Simulation summary

formula  symmetry  system  method  result
In2Ga3AlAs6  P-4m2  -  PET-MAD-S 1.6 (machine-learned potential)  average κL at 300 K 17.13 W/mK; κph(300 K) perpendicular to the c axis 20.02 W/mK; c-axis lattice thermal conductivity at 300 K 11.33 W/mK; Tr(κL)/3 at 300 K with zero isotopic mass variance 17.26 W/mK
TiCuGaAl  Pmmm  -  DFT (LDA)  theoretical Eg 0.00 eV
ordered Ta0.25Nb0.75  #129  -  SevenNet-0 (machine-learned potential)  G_Hill 7.58 GPa; VRH Young's modulus 22.42 GPa; elastic constant C11 215.7 GPa; elastic constant C12 163.7 GPa; elastic constant C13 163.6 GPa; elastic constant C33 217.4 GPa
Ti2CGe MAX phase  -  +0.5% biaxial strain in the (10-10) plane  MACE-MPA-0 (machine-learned potential)  strain energy 0.580 meV atom⁻¹; mean in-plane stress (negative in compression) 1.387 GPa